First-principles data

DFT (r2SCAN) gives the (010) surface of AgAlSeS (Cc) (ending in AgSe over Al, from the bulk band edges) a VBM depth below vacuum of 6.1 eV.